Calculated properties

[r²SCAN] cubic BaZrO3 (Pm-3m): hole self-trapping energy = 0.36 eV, depth of the self-trapped hole's level = 1.35 eV
[HSE06] NbOCl2F (Cmc2_1, no. 36): theoretical least direct gap = 2.81 eV